{"compound": "Ca4Gd4Ti4Ta3NbO28", "space_group": "P2/m", "method": "r2SCAN", "net spin moment [Bohr magnetons per atom]": 0.0}